Computed values

crystal  symmetry  case  theory  remark  result
InB<sub>3</sub>P<sub>2</sub>As<sub>2</sub>  Amm2, #38  neutral P-on-As antisite defect, 72-atom cell, from the pure elements  HSE06 hybrid DFT  doubtful: it includes the strain energy of another functional's geometry  defect formation energy -0.44 eV
Y<sub>3</sub>Pt<sub>2</sub>Ni  -  thin (110)-oriented layer, about 12 Å thick ({110} on the underlying cubic axes)  vdW-DF-cx  -  work function 2.78 eV